| Crystal | Space group | System | Theory | Remark | Result |
|---|---|---|---|---|---|
| AlNi | R3̄m | - | DFT (PBEsol) | - | density of states within about 0.2 eV of the Fermi level 0.390 states/eV per atom; mean Fermi velocity 6.459 10⁵ m/s |
| Mn2Co2N | Cmmm | +1.5% shear strain between [010] and [100] | DFT (PBEsol) | doubtful: the cell may not be fully relaxed | density of states within about 0.2 eV of the Fermi level 0.724 states/eV per atom; spin polarisation near the Fermi level 38.85 %; energy relative to the unstrained cell 0.667 meV/atom; shear stress 1.464 GPa |
| Nb₂CAs MAX phase | - | - | DFT-LDA | - | density of states within about 0.2 eV of the Fermi level 0.356 states/eV per atom |
| CoFe2 | Fmmm | -3% biaxial strain in the (001) plane | DFT (PBEsol) | - | density of states within about 0.2 eV of the Fermi level 0.785 states/eV per atom; mean Fermi velocity 3.638 10⁵ m/s; spin polarisation near the Fermi level -32.30 %; largest spin moment on one atom 2.450 μB |